DFT results

At the PET-OMAD-S (machine-learned potential) level, the Br$_{Te}$ defect (site 1 of 2) in Cu$_{2}$LaO$_{2}$Te$_{2}$Y [P4mm] (1 of 8 replaced) shows a substitution energy of -0.36 eV.
At the r²SCAN+D3(BJ) level, SeTe$_{2}$Ti$_{3}$ [C2/m] shows a volume of 21.2 Å³ per atom.
According to DFT-PBEsol, GaOs$_{8}$Sn$_{3}$W$_{4}$ [I4/mmm] has a density of states within about 0.4 eV of the Fermi level of 0.720 states/eV per atom.
At the r²SCAN+rVV10 level, Al$_{9}$Mo$_{2}$Ni [P1] shows a density of states within about 0.4 eV of the Fermi level of 0.439 states/eV per atom.
At the AM05 level, the Pb$_{In}$ defect (site 3 of 4) in Al$_{3}$As$_{2}$In$_{4}$Sb$_{5}$ [Cm] (1 of 12 replaced) (remark: doubtful) shows a net spin moment of the cell of 0.002 μB and a largest spin moment on one atom of 0.000 μB.
At the DFT-HSE06 level, a (010)-oriented BiCoCuIn surface [Pmc2$_{1}$] (11.0 Å thick film) shows a work function of 4.30 eV.
According to DFT (LDA), a (110)-oriented Ba$_{3}$Ga$_{2}$Si$_{4}$ surface [C2/m] (7.9 Å thick film) has a density of states within about 0.2 eV of the Fermi level of 0.456 states/eV per atom.
According to DFT-r2SCAN, Cu3AgCd2Si2Te8 [C2] has a hole mass (harmonic mean over directions) of 0.198 m_e and an energy of mixing from Cu2CdSiTe4 and Ag2CdSiTe4 in the I-42m structure of 3.249 meV/atom.
At the DFT-r2SCAN level, the (11-20) surface of V4InAlC2 [P-6m2] (4.4 Å film) shows a work function of 4.22 eV.
At the DFT-PBEsol level, GaMnNi$_{6}$ [P4/mmm] shows a volume of 10.9 Å³ per atom.
At the DFT-r2SCAN level, the (10-10) surface of Hf2Fe3Sn [P63/mmc] (8.8 Å film) shows a net moment of 0.91 μB per atom.
At the DFT-HSE06 level, ordered Ba$_{0.75}$Ca$_{0.25}$O [Pm$\bar{3}$m] shows a density of 5.455 g/cm³, a mean distance to the nearest neighbour of 2.698 Å, a lattice constant a of 5.396 Å, a mean distance from Ba to its 6 nearest neighbours of 2.698 Å and a mean distance from Ca to its 6 nearest neighbours of 2.698 Å.
At the HISS level, a film, in (001) orientation, of GeMnY (~14 Å thick, indexed on the ordered crystal's axes, outermost Y replaced by La) shows a theoretical band gap of 0.00 eV.
At the DFT-r2SCAN level, the (010) surface of Al2O3 [C2/c] (8.6 Å film) shows an ionization potential of 7.32 eV.
According to vdW-DF3-opt1, Pd$_{3}$Ti$_{2}$ [Cmcm] (remark: doubtful: it includes the strain energy of another functional's geometry) has an energy of formation of -0.63 eV per atom.
According to DFT-HSE06, a (10$\bar{1}$0)-oriented ordered Cs$_{0.5}$K$_{0.5}$NaTe surface [P$\bar{3}$m1] (13.9 Å thick film) has a surface energy of 0.47 J/m².
At the WC level, a (100)-oriented Ba$_{3}$Ga$_{2}$Pd$_{2}$ surface [Immm] (6.5 Å thick film) shows a work function of 1.91 eV.
According to DFT-r2SCAN, AsAuC$_{2}$Mn$_{4}$ [P$\bar{6}$m2] has a lattice constant a of 2.990 Å and a lattice constant c of 12.21 Å.
According to DFT-HSE06, LiAl4InS4Se4 [P-42m] has a density of 3.394 g/cm³, a mean distance to the nearest neighbour of 2.338 Å, a lattice constant a of 5.325 Å, a lattice constant c of 11.62 Å, a mean distance from In to its 4 nearest neighbours of 2.579 Å and a mean distance from Al to its 4 nearest neighbours of 2.341 Å.
At the DFT-r2SCAN level, a (100)-oriented Pt$_{4}$Ti surface [Imma] (7.9 Å thick film) shows a mean distance to the nearest neighbour of 2.590 Å, a distance between the film's outermost nuclei of 6.483 Å and a shortest distance between two atoms of 2.480 Å.
According to DFT (LDA), B$_{2}$Fe$_{2}$N$_{3}$Y$_{3}$ [I4/mmm] has a density of states within about 0.2 eV of the Fermi level of 0.286 states/eV per atom, a spin polarisation near the Fermi level of -34.66 % and a largest spin moment on one atom of 1.282 μB.
At the DFT-PBEsol level, a (100) film of CaPdAgSi2 (about 10 Å thick) shows a density of states within about 0.2 eV of the Fermi level of 0.522 states/eV per atom.
At the TASK level, the neutral Y$_{i}$ defect in InN$_{2}$Y$_{3}$ [P6$_{3}$/mmc] (supercell of 36 atoms) shows a density of states within about 0.4 eV of the Fermi level of 0.239 states/eV per atom.
At the DFT (LDA) level, a (010)-oriented As$_{2}$In$_{3}$Sb surface [Cmc2$_{1}$] (11.4 Å thick film) shows a theoretical smallest direct gap of 0.421 eV.
At the DFT-PBEsol level, the (110) surface of Ca2CdAsBi [Cmc21] (8.6 Å film) shows an ionization potential of 3.15 eV.
At the r²SCAN+rVV10 level, a (11$\bar{2}$0)-oriented AuHfIn surface [P$\bar{6}$m2] (4.7 Å thick film) shows a work function of 4.56 eV.
At the HSE06+D3(BJ) level, a two-dimensional (2D) nanosheet of Te$_{2}$Ti$_{3}$ [I4/mmm] (2L) (remark: doubtful) shows a work function of 4.18 eV.
At the DFT-r2SCAN level, the (110) surface of TaPd2Cu [P4/mmm] (10.0 Å film) shows a theoretical band gap of 0.00 eV.
According to DFT-PBEsol, a neutral Zn vacancy in Sc3ZnO [Pm-3m] (40-atom cell, from the pure elements) has a defect formation energy of 3.77 eV.
According to DFT-r2SCAN, ordered CsAuI$_{1.75}$Br$_{1.25}$ [Cmm2] has a density of 5.509 g/cm³, a mean distance to the nearest neighbour of 2.879 Å, a lattice constant a of 11.52 Å, a lattice constant b of 11.54 Å, a lattice constant c of 11.82 Å and a mean distance from Br to its nearest neighbour of 2.458 Å.
According to PET-OMat-S (machine-learned potential), CoGaMo$_{4}$SSe$_{7}$ [R3m] has a transverse speed of sound in a polycrystal of 2.389 km/s and an elastic Debye temperature of 293.5 K.
At the PET-OMat-S (machine-learned potential) level, LaPPd$_{2}$Sb [P4/nmm] shows a volume of 20.7 Å³ per atom.